Calculated properties

formula; space group; system; theory; remark; result
TiSi2 (titanium silicide); Cmcm; point defect Mn_Ti, chemical potentials bounded by the elemental phases or spontaneous vacancy formation, competing compounds not considered; PBEsol on r2SCAN geometries; not checked against measurements; "solution energy of Mn under Ti-rich conditions, relative to bulk Mn 2.09 eV; solution energy of Mn under Si-rich conditions, relative to bulk Mn 0.07 eV"
hexagonal GeO2; -; point defect As_O; HSE; "the host's gap may be too narrow; not checked against measurements"; (0/-1) acceptor level below the conduction band 1.09 eV
(Ca, Ge)-codoped w-AlN with Ca on 4.17% and Ge on 4.17% of cation sites; -; cell relaxed to zero stress, single Al44Ca2Ge2N48 SQS, lowest-energy polarization inversion path found with no imposed uniformity, 48 f.u.; r²SCAN; not checked against measurements; activation barrier for ferroelectric switching 84.6 meV per formula unit
cleavage of SiHCl3* into SiHCl2* and Cl* on NiSi(111) with Ni/Si termination and 6.9 preadsorbed Cl per nm²; -; simulation cell of 1.16 nm² in the surface plane; harmonic transition-state theory on RPBE//rev-vdW-DF2; the layer rearranges into a higher form than its reference, and a lower one may exist; "log10 kb (s⁻¹ per site, unit coverages) at 300 °C -0.3; log₁₀ of the reaction probability per gas-surface collision at 300 °C, without blocking by the layer -31.6"
sulfur at the Σ13 (31-40)[0001] symmetric tilt boundary of hexagonal close-packed Ru; -; areal solute density 1/0.83 nm⁻²; r²SCAN; this method missed its lab check; ΔE_seg for the most stable segregation site, bulk Ru substitutional reference (negative = attractive) -2.41 eV
neutral Ge–Si bond hydrolysis in Ge(SiH3)(OH)2–SiH3 (SiGe cluster model) in water; -; without additional explicit water molecules, etchant 1 mol L⁻¹, direct path (no adduct); LC-ωPBE-D3(BJ)/SMD//B3LYP-D4; "this method missed its lab check; ωB97M-V's barriers for Ge and SiGe are far above those from measured etch rates"; "maximum Gibbs energy rise from the reactants or any minimum to a later transition state at 25 °C 195.0 kJ mol⁻¹; base-10 logarithm of the per-bond Eyring rate (s⁻¹) in neat water at 25 °C -21.4"
ordered Hf0.5Zr0.5O2; Pc; N_O-La_Hf, polar orthorhombic phase, Hf and Zr in alternate (001) planes, charge +1, spin 1/2, on the O site with 2 Hf and 2 Zr at a mean 2.19 Å, about C1 symmetry, nucleus: N with 1 O at 1.36 Å, 1 Hf at 2.15 Å, 1 Zr at 2.15 Å and 1 La at 2.64 Å, part of the defect and with the most spin; HSE; this charge is never the stable one; l = 1 component of the spin population in the atom's PAW sphere 0.448 electrons
TiAlN2 (titanium aluminum nitride); I41/amd; Br interstitial migration, kick-out ground state (Br substituting for N, the N ejected), highest-energy transition state of the three-dimensional diffusion network, 4 N, 2 Al and 2 Ti neighbours of Br, Al atoms pushed off their sites; r²SCAN; -; "Br Bader charge -0.50 e; bromine atomic volume V from Bader partitioning 15.0 Å3"
hydroxylated wurtzite ZnO(0001), with 5.6 bridging OH per nm²; -; "Cl atom (bonded to Zn of the surface; accepting an H bond from O) of reacted SiHCl3 (split into Cl2HSi (on O) and Cl (on Zn)), coverage 0.92 per nm²"; HSE06 ΔSCF on r2SCAN+rVV10 geometries; "its lab check passed, but had no case like this; the slab has an unscreened polarization field; the slab's own field lowers the top's lines by roughly 0.2 eV against the substrate's; other products may be lower"; Cl 2p3/2 binding energy (referenced to the vacuum level of the adsorbate-free surface, calibrated to one measured line) 201.21 eV
bare (0001) surface of β-Si3N4 in a reconstructed form; -; one impact of a neutral 25 eV Ar atom, 0 K slab, normal-incidence trajectory whose line lies 0.67 Å from N 0.5 Å under the top and 1.64 Å from Si 0.9 Å under the top, taken at the projectile's force maximum; r2SCAN molecular dynamics; one trajectory, not a mean; "F_net on the projectile 21.5 eV/Å; distance r from the incident particle to the nearest N atom 1.72 angstrom; projectile depth coordinate measured from the host's highest atom (positive into the solid) -0.76 angstrom; kinetic energy of the projectile 12.85 eV"
adsorbate layer of OH on NiAl(100) with Al termination; -; simulation cell of 1.0 nm² in the surface plane; rev-vdW-DF2; "the surface itself rearranges; at best metastable in rev-vdW-DF2"; "eΦ at an adsorbate coverage of 18.1 per nm² 3.61 eV; mean Bader charge per adsorbate at 18.1 per nm² -0.87 e"
anatase TiO2 with 4 P for Ti and 1 Ti vacancy in 12 formula units; -; lowest arrangement found, stress-free, space group P1, the ideal anatase cell's axes a ≤ b; r2SCAN+rVV10; "not checked against measurements; the anatase cell is partly reconstructed"; "lattice parameter a 3.503 angstrom; cell length b 3.763 angstrom; c-axis lattice constant 10.321 angstrom; formula unit volume Vfu 33.94 Å3; maximum angular distortion of the unit cell from 90° 2.7 degrees"
non-crystalline In–Ga–Zn oxide with [In]:[Ga]:[Zn] = 1:3:6; -; "O atom (neighbours Zn at 1.92 Å (which has 3 O), Zn at 1.99 Å (3 O), Zn at 2.01 Å (4 O), Zn at 2.09 Å (4 O); 2.86 Å from the defect) at an O vacancy holding one H (charge -1; as H on metal; the missing O was bonded to 1 Ga and 2 Zn; nearest metals Ga at 1.8 Å, Zn at 1.9 Å, Zn at 2.5 Å, Ga at 2.9 Å and Zn at 3.4 Å)"; HSE06 on r2SCAN geometries; "such values missed their lab check; a learned potential made the glass; it may ionize in a larger cell; metals trap two of the electrons, and in HSE06 such forms are almost never as stable as charge +1"; "¹⁷O quadrupolar coupling constant C_Q -3.47 MHz; electric field gradient asymmetry parameter 0.16"
fcc Ir Σ9 (114)[1-10] symmetrical tilt grain boundary containing Si; -; substitutional (Ir replaced), solute loading 3.19 atoms per nm²; LAK + Landauer transport; "the same calculation in r2SCAN missed its lab check on pure metals' clean boundaries; a lower structure may exist; may not be converged"; "solute-induced increase in specific grain boundary resistance 0.090 fΩ m²; ASR (area-specific resistance) 0.660 fΩ m²; mean electron reflection probability 57.1 %; conductance per area from the Landauer formula 0.8659 ×10¹⁵ S/m²"
CH3CH2O adsorbed on (CH3)3CN-precovered Mo(110) with 2.9 (CH3)3CN per nm²; -; simulation cell of 1.75 nm² in the surface plane; r2SCAN+rVV10//rev-vdW-DF2; the same calculation in rev-vdW-DF2 missed its lab check on clean surfaces; reaction energy to form it from the gases CH4, H2O and H2 0.27 eV
the gas-phase ion-pair formation e⁻ + NbCl5(py) → NbCl5⁻ + pyridine⁺ + e⁻; -; py: pyridine; r2SCAN-D4//ωB97X-D3(BJ); not checked against measurements; thermodynamic threshold energy at 0 K 6.96 eV
oxidation of Ga(OH)2(H2O)-AsH2 (cluster representation of GaAs) at its Ga–As bond by the aqueous H2O2/H3O⁺ system; -; microsolvated with 3 more H2O, 1 mol/L etchant, pre-formed etchant complex, alternative route, oxidation in a single step; ωB97M-V/SMD//B3LYP-D4; "this method missed its lab check; a closed shell was kept, though an open one is lower; probably too high, as this functional overestimates saddles with a long O-O bond; the metal has fewer neighbors than in many solids, so may react far more easily than its film; the metal may hold too few waters; ωB97M-V's barriers on metals are below measured ones"; maximum Gibbs energy rise from the reactants or any minimum to a later transition state at 25 °C 115.2 kJ mol⁻¹
decomposition of N(CH3)2* into CH3NCH2* and H* over the Mo/Si-terminated (110) facet of MoSi2 in its tetragonal phase; -; -; RPBE//rev-vdW-DF2; not checked against measurements; reaction energy with each species adsorbed separately 0.01 eV
corundum (Al2O3); -; point defect W_Al, net spin moment: 1 μB for charge +2, 2 μB for charge +1; HSE; "a lower state was found; such values missed their lab check"; "relaxation energy in charge state +2, from the equilibrium geometry of charge state +1 1.17 eV; Huang–Rhys factor in charge state +2, starting from the geometry of charge state +1 14; effective vibrational quantum ħΩ at charge +2 along the generalized coordinate Q between charge states +2 and +1 75 meV; relaxation energy in charge state +1, from the equilibrium geometry of charge state +2 1.21 eV; Huang–Rhys factor in charge state +1, starting from the geometry of charge state +2 15; effective vibrational quantum ħΩ at charge +1 along the generalized coordinate Q between charge states +2 and +1 74 meV"
SiO2 on (001)-oriented Si (structure model 3); -; Si dangling bond (backed by three Si, a centre of the Pb family) with added S near the interface, Si side of interface 1, d = 0.9 Å; HISS; "one site in one model; one charge is only metastable; a lower structure may be missing; the passivant also bonds to other atoms; its rebonding leaves an atom further out short of a bond; the same calculation in HSE06 missed its lab check"; E(0/-1) − EV, with EV of Si 1.51 eV
zinc-blende GaP; F-43m; H_i-N_P, charge 0, spin 1/2, about C3v symmetry, nucleus: P with 4 Ga at 2.33 to 2.36 Å, 2.33 Å from the atom with the most spin, mean of 3 alike; DD-PBE0 on HSE06 geometries; the isotropic part lacks core polarization; "A_iso(³¹P) 52.4 MHz; ³¹P dipolar HFC A_dip (A∥ = A_iso + 2A_dip) 12.7 MHz"
beta-Ga2O3; -; Mg_Ga-Mg_Ga, charge 0, spin 1, on the Ga site with 4 O at a mean 1.84 Å and the Ga site with 6 O at a mean 2.00 Å, about C1 symmetry, nucleus: Ga with 4 O at 1.81 to 1.90 Å, 4.82 Å from the atom with the most spin; PBEsol on HSE06 geometries; -; "⁶⁹Ga quadrupolar coupling constant CQ 23.7 MHz; spin-up minus spin-down electron count in the atom's Voronoi cell -0.003 electrons"
monoclinic ZrO2; -; Ta_Zr-Ga_Zr, charge +1, spin 1/2, about C1 symmetry, nucleus: Ta with 7 O at 1.95 to 2.26 Å, part of the defect, 4.1 Å from the atom with the most spin; PBEsol on HSE06 geometries; "transition-metal guests' couplings missed their lab check; a lower, rearranged state exists; the PAW potential made test molecules' isotropic parts too large; the isotropic part lacks core polarization"; isotropic hyperfine interaction parameter for tantalum-181 -0.92 MHz
amorphous ternary oxide containing indium and zinc in a mole ratio of 5 to 1; -; O atom (bonded to 3 In and 1 Zn at 2.03 to 2.32 Å), undefected host, quenched structure no. 4; r²SCAN; "such values missed their lab check; a learned potential made the glass"; "¹⁷O quadrupolar coupling constant C_Q 4.52 MHz; electric field gradient asymmetry parameter 0.55"